Computed values

| Formula | Symmetry | Theory | Result | experimental value |
|---|---|---|---|---|
| Pb3TiO6 | I4mm | rev-vdW-DF2 | total magnetic moment per atom 0.0 μ_B/atom | - |
| LaMgSnSb | P4/nmm | r2SCAN+rVV10 | atomic volume 28 Å³/atom | - |
| MoGe2 | Pnma | r²SCAN | volumetric mass density 8.50 g/cm3; E_hull (compound itself excluded from the hull) -75 meV per atom; cohesive energy Ec 4.61 eV/atom; DOS at the Fermi level 0.10 per eV per atom | MoGe2 (β, MoSi2 type, I4/mmm): density 8.91 g/cm³ (calculated from X-ray cell) |
| Cl–Si(O)(O)–Si–OH dimers at +0.5% strain | - | VASP (PBE, initial state) | ΔBE(Si 2p, right atom) 0.46 eV | - |